DFT results

a mean-field microkinetic model on RPBE//rev-vdW-DF2 (worse than guessing on published processes) predicts that thermal (plasma-free) ALD of Ru on Ru(0001), Ru(CH<sub>2</sub>CHCHCH<sub>2</sub>)(CO)<sub>3</sub> + (CH<sub>3</sub>)<sub>3</sub>CNH<sub>2</sub> chemistry (doses: 10 Pa for 2 s then 100 Pa for 10 s, with 5 s purges) (remark: this model missed its lab check; the precursor already loosens a ligand as it lands; the model has no sink for the precursor's carbon, so any that stays limits growth; no growth of Ru, with solid C favoured; that may be false, as this functional puts deposition too far uphill) has a net Ru GPC at 100 °C of 0.00 atoms/nm², a net Ru GPC at 200 °C of 0.00 atoms/nm², a net Ru GPC at 300 °C of 0.00 atoms/nm² and a net Ru GPC at 400 °C of 0.00 atoms/nm².